Calculations on Rh incorporated on the Ga sublattice in zinc-blende GaP (No. 216) (net spin moment: 0 μB for charge +2, 1 μB for charge +1) with DD-r2SCAN (remark: such barriers missed their lab check, and real ones can be far lower) yield a classical h⁺ capture barrier (CCD curve crossing, q_initial = +1) of 0.00 eV and a Marcus activation energy for hole capture by the defect in charge state +1 of 0.00 eV. Calculations on Co on Ti's site in anatase TiO2 (I41/amd) (net spin 2 μB at charge +1 and 1 μB at charge 0) with DD-r2SCAN (remark: the same atoms are lower as another defect; a lower electronic state was found; the carrier changes its orbital on the way; the host also self-traps holes; from an extrapolated curve; such barriers missed their lab check, and real ones can be far lower) yield a classical h⁺ capture barrier (CCD curve crossing, q_initial = 0) of 0.01 eV.